formula & symmetry & theory & result \\
\hline
Mg6Pt8ZnCd & Cmmm & r2SCAN meta-GGA & a-axis length 5.909 Å; b lattice parameter 14.23 Å; unit cell dimension c 5.899 Å; mass per unit volume 12.62 g/cm^3; average nearest-neighbour interatomic distance 2.726 Å \\
HfCo2Ni2Ga3 & P-4m2 & r2SCAN meta-GGA & a-axis length 4.147 Å; unit cell dimension c 5.880 Å; mass per unit volume 10.23 g/cm^3; average nearest-neighbour interatomic distance 2.509 Å \\